Simulation summary

[r²SCAN ΔSCF on r²SCAN+rVV10 geometries] clean a-InGaZnO4 slab, surface Zn atom (bonded to 3 O, and to Cl of the adsorbate; 1.7 Å below the adsorbate-free surface's top heavy atom) beside reacted Si2Cl6 (split into Cl5Si2 (on O and Zn) and Cl (on Ga)), θ = 0.86 nm⁻² (remark: its lab check passed, but had no case like this; one small patch, and a learned potential made the glass; other products may be lower): Zn 2p3/2 binding energy shift relative to the substrate peak = 0.51 eV, initial-state term of ΔEB(Zn 2p3/2) relative to the substrate line = 0.47 eV, final-state (screening) contribution to the Zn 2p3/2 binding energy shift from the substrate line = 0.04 eV
[r²SCAN ΔSCF on r²SCAN+rVV10 geometries] fluorinated wurtzite ZnO(10-10), with 11.9 F per nm², surface Zn atom (bonded to 3 O and F, and to O of the adsorbate; 2.5 Å below the adsorbate-free surface's top heavy atom) beside reacted HCOOH (split into CHO2 (on Zn) and H (on O)), θ = 0.75 nm⁻² (remark: its lab check passed, but had no case like this; the surface is metastable, as it has a lower form; other products may be lower): Zn 2p3/2 binding energy shift relative to the substrate peak = 0.50 eV, initial-state term of ΔEB(Zn 2p3/2) relative to the substrate line = 0.03 eV, final-state (screening) contribution to the Zn 2p3/2 binding energy shift from the substrate line = 0.47 eV